Computed values

r2SCAN+rVV10 predicts that K6OS2 (P-62m, hexagonal) has a G of 14 GPa and an E-modulus of 36 GPa.
r2SCAN+rVV10 predicts that Bi12O16(AsO4) (I23) has a G of 33 GPa and an E-modulus of 83 GPa.
r2SCAN+U gives V4MgO10 (P-1, triclinic) a G of 51 GPa and an E-modulus of 125 GPa.
r2SCAN predicts that Zn3Ru (Pm-3m, cubic) has a G of 68 GPa and an E-modulus of 179 GPa.
r2SCAN predicts that Nb2GaO5 (P21/m, monoclinic) has a G of 17 GPa and an E-modulus of 47 GPa.
r2SCAN gives InTlNa2SeS3 (R3m, rhombohedral) a G of 26 GPa and an E-modulus of 66 GPa.
r2SCAN predicts that NiCu2Te2 (P21/m, monoclinic) has a G of 25 GPa and an E-modulus of 66 GPa.
r2SCAN gives Ni4NdCaP4 (P4/mmm, tetragonal) a G of 84 GPa and an E-modulus of 208 GPa.
r2SCAN+rVV10 gives Zn3GeTe5 (P1, triclinic) a G of 22 GPa and an E-modulus of 55 GPa.
r2SCAN gives Ti2Ta2Nb3B4C4 (Immm) a G of 192 GPa and an E-modulus of 469 GPa.
r2SCAN+rVV10 predicts that SiB31P32 (R3m, rhombohedral) has a G of 144 GPa and an E-modulus of 336 GPa.
r2SCAN gives WV4C4 (I4/m, tetragonal) a G of 182 GPa and an E-modulus of 447 GPa.
r2SCAN+rVV10 gives RbZr4N5 (R-3m) a G of 100 GPa and an E-modulus of 252 GPa.
r2SCAN predicts that CaCu5-type Fe5Th has a G of 59 GPa and an E-modulus of 153 GPa.
r2SCAN+U gives Cu3Al2W2O12 (Pn-3) a G of 128 GPa and an E-modulus of 325 GPa.
r2SCAN predicts that Ga2Zn2S5 (C2, monoclinic) has a G of 30 GPa and an E-modulus of 76 GPa.
r2SCAN predicts that Mo5SiAs2 (I4/mcm, tetragonal) has a G of 82 GPa and an E-modulus of 219 GPa.
r2SCAN gives Si9P4S12 (I-43m, cubic) a G of 15 GPa and an E-modulus of 39 GPa.
r2SCAN gives Au17Zr36C18S (P-6m2, hexagonal) a G of 58 GPa and an E-modulus of 156 GPa.
r2SCAN gives Ti4Co2Ge3 (Amm2) a G of 81 GPa and an E-modulus of 205 GPa.
r2SCAN predicts that ScTaCo2Sb2 (I-42d) has a G of 89 GPa and an E-modulus of 222 GPa.
r2SCAN gives CaSr2O3 (Fddd, orthorhombic) a G of 65 GPa and an E-modulus of 159 GPa.
r2SCAN predicts that Au3CaSi (P4/nmm, tetragonal) has a G of 23 GPa and an E-modulus of 65 GPa.
r2SCAN predicts that SnAl2BeN4 (I-42m, tetragonal) has a G of 115 GPa and an E-modulus of 285 GPa.
r2SCAN gives Al9Mg7Ba3CsN16 (P1, triclinic) a G of 88 GPa and an E-modulus of 216 GPa.
r2SCAN gives Zr4In2GaN2 (P3m1) a G of 71 GPa and an E-modulus of 180 GPa.
r2SCAN+rVV10 predicts that In2AlAs3 (Cmc21) has a G of 32 GPa and an E-modulus of 83 GPa.
r2SCAN+rVV10 gives Ga19K13S32 (P1, triclinic) a G of 15 GPa and an E-modulus of 39 GPa.
r2SCAN gives ZnIr2Ni9 (P-3m1, trigonal) a G of 101 GPa and an E-modulus of 263 GPa.
r2SCAN predicts that Mo3N (Amm2, orthorhombic) has a G of 136 GPa and an E-modulus of 356 GPa.
r2SCAN gives AlCaLiN2 (P21/c, monoclinic) a G of 97 GPa and an E-modulus of 228 GPa.
r2SCAN predicts that FeCo2Ni2Zn (P4/mmm) has a G of 87 GPa and an E-modulus of 225 GPa.